DFT results

- a free-standing (001) film of 6 cation layers cut from polar orthorhombic (Pca21) ZrO2, polar axis c, 1×2 cell, with 2 × (OH⁻ added on the positive face and H⁺ added on the negative face), doped with 1 Hf for Zr per 53 Å² cell, dopants in the outermost cation layer at the polarization's positive face: r²SCAN+rVV10 (remark: not checked against measurements; sensitive to the arrangement of H; the k-mesh can miss a band edge) ionisation energy (polarization's positive face) 6.86 eV, ionisation energy (polarization's negative face) 5.89 eV, electron affinity (polarization's positive face) 2.70 eV, electron affinity (polarization's negative face) 1.73 eV, calculated band gap (counting any surface states) 4.15 eV
- unsupported (100) nanosheet comprising 6 cationic layers of orthorhombic Pbcn-ZrO₂, indexed on a 5.0 × 5.6 × 5.2 Å cell, in-plane lattice relaxed, with areas as cut, bare: r²SCAN+rVV10 (remark: not checked against measurements; the Pbcn crystal isn't quite a minimum; the film left that phase as it relaxed, and what it became depends on the search; the k-mesh can miss a band edge) ionisation energy (mean of both faces) 7.55 eV, electron affinity (mean of both faces) 3.59 eV